Calculated properties

a-SiO2 slab with 4.1 surface OH per nm², bis(ethylcyclopentadienyl)ruthenium adsorbed on a full inhibitor layer of (dimethylamino)trimethylsilane (bound by SiMe3(NMe2) + H* → SiC3H9* + C2H7N; 2.8 per nm²), less one molecule per cell,, lateral cell area 1.45 nm², under 10 Pa of gas; transition-state theory on HSE06-D3(BJ)//r2SCAN+rVV10 (remark: not checked against measurements; one patch of a glass that a learned potential made; the slab has a lower form; with estimated vibrations); log10 θeq of the intact molecule at 250 °C, neglecting reactions: -7.1
a-HfO2 slab with 6.7 surface OH per nm², H2 adsorbed on a full inhibitor layer of acetylacetone (enol) (bound by Hacac + OH* → C5H7O2* + H2O; 3.3 per nm²), lateral cell area 1.19 nm², under 10 Pa of gas; transition-state theory on ωB97M-V//r2SCAN+rVV10 (remark: r2SCAN+rVV10 missed its lab check on layers' densities and losses; one patch of a glass that a learned potential made); log10 θeq of the intact molecule at 250 °C, neglecting reactions: -7.7
bare W(110), tetrakis(dimethylamido)hafnium adsorbed on a full inhibitor layer of acetic acid (bound by AcOH → C2H3O2* + ½ H2; 7.4 per nm²), 1.48 nm² cell, gas at 10 Pa; transition-state theory on r2SCAN+rVV10 (remark: not checked against measurements; with estimated vibrations); log10 θeq of the intact molecule at 250 °C, neglecting reactions: -10.3
clean copper (111) surface, tetrakis(tert-butoxo)hafnium adsorbed on a full inhibitor layer of butanethiol (bound by BuSH → C4H9S* + ½ H2; 6.1 per nm²), lateral cell area 1.48 nm², under 10 Pa of gas; transition-state theory on optB88-vdW//r2SCAN+rVV10 (remark: not checked against measurements; with estimated vibrations); log10 θeq of the intact molecule at 250 °C, neglecting reactions: -9.2
clean ruthenium (0001) surface, bis(cyclopentadienyl)ruthenium adsorbed on a full inhibitor layer of (dimethylamino)trimethylsilane (bound by SiMe3(NMe2) → SiC5H14N* + ½ H2; 1.9 per nm²), lateral cell area 1.57 nm², under 10 Pa of gas; transition-state theory on r2SCAN+rVV10 (remark: not checked against measurements; with estimated vibrations); log10 θeq of the intact molecule at 250 °C, neglecting reactions: -7.9
hydroxylated wurtzite ZnO(0001), with 5.6 bridging OH per nm², tetrakis(dimethylamido)hafnium adsorbed, 1.08 nm² cell, gas at 10 Pa; transition-state theory on r2SCAN+rVV10 (remark: not checked against measurements; includes a rearrangement of the surface; the polar slab has an unscreened field); log10 θeq of the intact molecule at 250 °C, neglecting reactions: 0.0
amorphous Si3N4 surface with 4.3 NH2 nm⁻² and 4.3 NH nm⁻², H2 adsorbed on a full inhibitor layer of 1,2,4-triazole (bound by triazole + NH2* → C2H2N3* + NH3; 3.4 per nm²), lateral cell area 1.16 nm², under 10 Pa of gas; transition-state theory on ωB97M-V//r2SCAN+rVV10 (remark: r2SCAN+rVV10 missed its lab check on layers' densities and losses; one patch of a glass that a learned potential made; the slab has a lower form); log10 θeq of the intact molecule at 250 °C, neglecting reactions: -7.9
bare CoSi2(111), ending in a Si-Co-Si trilayer, (dimethylamino)trimethylsilane adsorbed, 1.10 nm² cell, gas at 10 Pa; transition-state theory on optB88-vdW//r2SCAN+rVV10 (remark: not checked against measurements); log10 θeq of the intact molecule at 250 °C, neglecting reactions: -6.6
AlN(0001) with every outermost Al atom capped, 75% by NH2 and 25% by NH3, MoO2Br2 adsorbed, lateral cell area 1.00 nm², under 10 Pa of gas; transition-state theory on r2SCAN+rVV10 (remark: not checked against measurements; includes a surface proton's move; the polar slab has an unscreened field); log10 θeq of the intact molecule at 250 °C, neglecting reactions: -8.3
a-InGaZnO4 slab with 6.9 surface OH per nm², MoO2Cl2 adsorbed on a full inhibitor layer of butanethiol (bound by BuSH + OH* → C4H9S* + H2O; 5.2 per nm²), lateral cell area 1.16 nm², under 10 Pa of gas; transition-state theory on HSE06-D3(BJ)//r2SCAN+rVV10 (remark: not checked against measurements; one patch of a glass that a learned potential made; the slab has a lower form; with estimated vibrations); log10 θeq of the intact molecule at 400 °C, neglecting reactions: -9.6
a-Ta2O5 slab with 4.7 surface OH per nm², bis(ethylcyclopentadienyl)ruthenium adsorbed on a full inhibitor layer of aniline (bound by aniline + OH* → C6H6N* + H2O; 3.9 per nm²), lateral cell area 1.27 nm², under 10 Pa of gas; transition-state theory on rev-vdW-DF2//r2SCAN+rVV10 (remark: not checked against measurements; one patch of a glass that a learned potential made; the slab has a lower form; with estimated vibrations); log10 θeq of the intact molecule at 250 °C, neglecting reactions: -9.0
a-Al2O3 slab with 7.2 surface OH per nm², (3-aminopropyl)triethoxysilane adsorbed, lateral cell area 1.11 nm², under 10 Pa of gas; transition-state theory on ωB97M-V//r2SCAN+rVV10 (remark: not checked against measurements; crowded by its periodic images; one patch of a glass that a learned potential made; the slab has a lower form); log10 θeq of the intact molecule at 250 °C, neglecting reactions: 0.0
TiN(100) (clean surface), RuO4 adsorbed on a full inhibitor layer of trimethoxy(propyl)silane (bound by Si(nPr)(OMe)3 → SiC5H13O2* + CH3O*; 1.7 per nm²), lateral cell area 1.78 nm², under 10 Pa of gas; transition-state theory on optB88-vdW//r2SCAN+rVV10 (remark: not checked against measurements; with estimated vibrations); log10 θeq of the intact molecule at 250 °C, neglecting reactions: 0.0
m-ZrO2(-111) hydroxylated with 4.5 bridging OH nm⁻², HfCl4 adsorbed on a full inhibitor layer of aniline (bound by aniline + OH* → C6H6N* + H2O; 2.3 per nm²), less one molecule per cell,, lateral cell area 1.33 nm², under 10 Pa of gas; transition-state theory on optB88-vdW//r2SCAN+rVV10 (remark: not checked against measurements; with estimated vibrations); log10 θeq of the intact molecule at 250 °C, neglecting reactions: 0.0
H-capped germanium (100)-(2×1) surface, one H on each atom of the dimers, PCl3 adsorbed, lateral cell area 1.28 nm², under 10 Pa of gas; transition-state theory on HSE06-D3(BJ)//r2SCAN+rVV10 (remark: not checked against measurements); log10 θeq of the intact molecule at 250 °C, neglecting reactions: -8.4
a-TiO2 slab with 4.1 surface OH per nm², HfCl4 adsorbed, lateral cell area 1.46 nm², under 10 Pa of gas; transition-state theory on HSE06-D3(BJ)//r2SCAN+rVV10 (remark: not checked against measurements; one patch of a glass that a learned potential made); log10 θeq of the intact molecule at 250 °C, neglecting reactions: 0.0